With r²SCAN, we obtain for L10 TiRh a maximum sphere-projected spin moment of 0.28 Bohr magnetons. With r²SCAN, we obtain for Th2PuN5 (C2/c, No. 15) a maximum sphere-projected spin moment of 1.19 Bohr magnetons and an energy change from the most favourable altermagnetic order to the most favourable competing order of -7.8 meV per magnetic atom. With r²SCAN, we obtain for TaFeB4 (P6/mmm, No. 191) a maximum sphere-projected spin moment of 2.76 Bohr magnetons. Calculations on VCo2Cu (Fm-3m) with r²SCAN yield a maximum sphere-projected spin moment of 1.54 Bohr magnetons. With r2SCAN+U, we obtain for Ba4Co3NbO12 (P1, No. 1) a maximum sphere-projected spin moment of 0.98 Bohr magnetons. Calculations on RbCrVS3 (P21/m) with r²SCAN yield a maximum sphere-projected spin moment of 2.93 Bohr magnetons. Calculations on CaLaCo (Cmcm, No. 63) with r²SCAN yield a maximum sphere-projected spin moment of 1.56 Bohr magnetons. Calculations on MoO(HSO4)(SO4) (P21/c, No. 14) with r2SCAN+U+rVV10 yield a maximum sphere-projected spin moment of 0.42 Bohr magnetons and an energy change from the most favourable altermagnetic order to the most favourable competing order of -0.1 meV per magnetic atom. With r²SCAN, we obtain for Ca2VPt3Si4 (P-4m2) a maximum sphere-projected spin moment of 1.86 Bohr magnetons. Calculations on Gd2GeBr2 (P-3m1) with r2SCAN+rVV10 yield a maximum sphere-projected spin moment of 7.04 Bohr magnetons. With r²SCAN, we obtain for Sc5Fe2In4 (Pbam) a maximum sphere-projected spin moment of 2.27 Bohr magnetons and an energy change from the most favourable altermagnetic order to the most favourable competing order of -92 meV per magnetic atom. Calculations on BiNiB3O7 (Aem2, No. 39) with r2SCAN+U yield a maximum sphere-projected spin moment of 1.68 Bohr magnetons and an energy change from the most favourable altermagnetic order to the most favourable competing order of -0.3 meV per magnetic atom. With r2SCAN+U+rVV10, we obtain for β-titanium trichloride a maximum sphere-projected spin moment of 0.73 Bohr magnetons, a mean spin-splitting energy over the uppermost 1 eV of the occupied bands of 0.006 eV, a mean spin-splitting energy over the first 1 eV of the unoccupied bands of 0.006 eV and an energy change from the most favourable altermagnetic order to the most favourable competing order of -0.1 meV per magnetic atom. Calculations on V2MoPd9 (P4/mmm, No. 123) with r²SCAN yield a maximum sphere-projected spin moment of 1.92 Bohr magnetons. Calculations on V4MnAl (C2/m, No. 12) with r²SCAN yield a maximum sphere-projected spin moment of 2.47 Bohr magnetons. Calculations on ZnNiCr4O8 (Cm) with r2SCAN+U yield a maximum sphere-projected spin moment of 2.43 Bohr magnetons. Calculations on Sr3OsN3 (P63/m) with r²SCAN yield a maximum sphere-projected spin moment of 0.55 Bohr magnetons. Calculations on cesium hexafluoroosmate(V) (CsOsF6) (R-3m, No. 166) with r²SCAN yield a maximum sphere-projected spin moment of 1.42 Bohr magnetons. Calculations on V4AlSn (P4/mmm) with r²SCAN yield a maximum sphere-projected spin moment of 1.49 Bohr magnetons. With r²SCAN, we obtain for Ba2Ir3O10 (C2/m, No. 12) a maximum sphere-projected spin moment of 0.83 Bohr magnetons. With r²SCAN, we obtain for MnPt8Al2 (C2/m, No. 12) a maximum sphere-projected spin moment of 4.03 Bohr magnetons. Calculations on Mg2MnB6 (Pbam, No. 55) with r²SCAN yield a maximum sphere-projected spin moment of 2.18 Bohr magnetons and an energy change from the most favourable altermagnetic order to the most favourable competing order of -56 meV per magnetic atom. Calculations on C20H18Fe3N4O18 (P-1, No. 2) with r2SCAN+rVV10 yield a maximum sphere-projected spin moment of 3.50 Bohr magnetons. Calculations on TlBa2FeO5 (Cmc21, No. 36) with r2SCAN+U yield a maximum sphere-projected spin moment of 3.69 Bohr magnetons and an energy change from the most favourable altermagnetic order to the most favourable competing order of -78 meV per magnetic atom.